Simulation summary

Within r²SCAN, MgMnBi$_{2}$S$_{4}$Cl$_{2}$ in C2/m, monoclinic (remark: not the ground state) is found to have a mean electron effective mass of 0.50 electron masses. TiBrCl in Cm, monoclinic was studied in LDA (remark: doubtful), where its mean electron effective mass equals 1.07 electron masses. A sheet of Hf$_{3}$TiS$_{3}$Se$_{5}$ in Pm, monoclinic (1-layer-thick film) was studied in r2SCAN+D3(BJ), where its mean electron effective mass equals 0.40 electron masses. Within LAK, AgBGeO$_{4}$ in I$\bar{4}$, tetragonal is found to have a mean electron effective mass of 0.41 electron masses. Within r2SCAN+rVV10, Zr$_{2}$Pt$_{2}$GaBi in I$\bar{4}$2d, tetragonal is found to have a mean electron effective mass of 0.84 electron masses. A sheet of HfSSe in C2/m, monoclinic (1-layer-thick film) was studied in HISS, where its mean electron effective mass equals 0.35 electron masses. Cs$_{2}$KCr$_{3}$Te$_{6}$ in C2/m, monoclinic was studied in r2SCAN+rVV10 (remark: doubtful), where its mean electron effective mass equals 0.31 electron masses. Within rVV10, Ca$_{2}$SCl$_{2}$ in P$\bar{3}$m1, trigonal is found to have a mean electron effective mass of 0.66 electron masses.